[harmonic transition-state theory on r2SCAN+rVV10//rev-vdW-DF2] the reaction COOH* → CO* + OH* on Si-terminated TaSi2(10-12) (remark: the same calculation in rev-vdW-DF2 missed its lab check on barriers; the surface itself rearranges): 200 °C forward rate constant, log10(k/s⁻¹) = 3.1, 300 °C forward rate constant, log10(k/s⁻¹) = 4.8, 400 °C forward rate constant, log10(k/s⁻¹) = 6.0, log10 of the reverse rate coefficient in s⁻¹ per surface site at 300 °C, for unit coverages of the reacting species = -5.0
[harmonic transition-state theory on optB88-vdW//rev-vdW-DF2] elementary step CHCCHC* → 2CHC* on the Ru(0001) surface (remark: the same calculation in rev-vdW-DF2 missed its lab check on barriers): 200 °C forward rate constant, log10(k/s⁻¹) = 0.3, 300 °C forward rate constant, log10(k/s⁻¹) = 2.7, 400 °C forward rate constant, log10(k/s⁻¹) = 4.3, log10 of the reverse rate coefficient in s⁻¹ per surface site at 300 °C, for unit coverages of the reacting species = 2.0